Simulation summary

When single Fe atom on suspended single-layer 1T-HfSe2 with one V_Se in the top face is calculated with r2SCAN+rVV10 (remark: this method missed its lab check), the Eb at the lowest-energy site, relative to the free atom (positive = bound) is 3.76 eV, the energy at the penetration transition state, referenced to the free atom is -2.63 eV, the energy relative to bulk Fe at its deepest site is 1.13 eV, the ΔETS for passing through the sheet (ref. bulk Fe) is 2.25 eV, the lowest-energy-site energy with respect to an adatom on the pristine monolayer is -0.40 eV and the energy relative to an adatom on the pristine sheet at the transition state for passing through is 0.73 eV.